| Formula | Symmetry | Case | Theory | Remark | Surface energy γ [J m⁻²] |
|---|---|---|---|---|---|
| AgGe2As3 | Cc | (101) surface | r2SCAN | - | 0.50 |
| luzonite-type Ga$_3$InP$_4$ | - | (100) surface plane | r2SCAN | - | 1.09 |
| Ge$_3$LaOs | I4mm | (101) surface plane | r2SCAN | - | 1.29 |
| Ti2ZnN | P63/mmc | (0001) surface | r2SCAN | - | 1.97 |
| Sr2ZnGe2OS6 | P-421m | (111) surface | r2SCAN+rVV10 | - | 0.75 |
| Hf2Sn | P63/mmc | (21-30) surface | r2SCAN+rVV10 | - | 1.76 |
| O$_4$Pd$_2$Y | I4$_1$/a | (110) surface plane | r2SCAN | - | 1.66 |
| Nb$_2$SiTe$_4$ | P$\bar{1}$ | (010) surface plane | r2SCAN+rVV10 | - | 0.17 |
| DyRh2Si2 | P4/nmm | (103) surface | r2SCAN | - | 1.70 |
| GeZr$_2$ | I4/mcm | (110) surface plane | r2SCAN | - | 2.25 |
| AsGe$_2$Te$_6$ | C2/c | (001) surface plane | r2SCAN+rVV10 | - | 0.32 |
| LiVF3 | R3c | (11-20) surface | r2SCAN+U | - | 0.88 |
| As$_2$S$_2$Se | R$\bar{3}$m | (11$\bar{2}$6) surface plane | r2SCAN+rVV10 | perhaps lowered by a distortion | 0.18 |
| Ag$_2$LiMg$_2$ | Cmcm | (010) surface plane | r2SCAN | - | 0.81 |
| Heusler Co$_2$SiV | - | (111) surface plane | r2SCAN | - | 2.73 |
| Au$_2$Ba$_3$Sn$_3$ | Cmcm | (001) surface plane | r2SCAN | - | 0.53 |
| Ba$_2$BiO$_4$ | I4/mmm | (110) surface plane | r2SCAN | - | 0.45 |
| Ba$_5$O$_6$Y | C2/m | (001) surface plane | r2SCAN+rVV10 | - | 0.61 |
| Fe$_5$Ga$_3$ | Cmmm | (110) surface plane | r2SCAN | - | 1.62 |
| rutile-type IrO$_2$ | - | (210) surface plane | r2SCAN | - | 2.12 |
| ScTe$_5$ | P$\bar{1}$ | (001) surface plane | r2SCAN | - | 0.08 |
| Ge$_8$Ni$_7$Pt | P$\bar{1}$ | (02$\bar{1}$) surface plane, treated as non-magnetic | r2SCAN | - | 1.45 |
| Ce$_3$N$_6$Ta$_2$ | I4/mmm | (001) surface plane | r2SCAN | - | 1.40 |
| Bi$_4$HfTi$_4$ | I4/m | (120) surface plane | PBEsol | - | 0.66 |